Within r²SCAN+rVV10, α-PbO2-type TiO2 with 2 W for Ti and 1 Ti vacancy in 16 formula units (lowest arrangement found, stress-free) (remark: this method missed its lab check; these methods wrongly put other TiO2 phases below rutile; the α-PbO2-type cell's phonons weren't tested) is found to have an energy difference ΔE relative to the rutile structure of 5.6 meV per formula unit.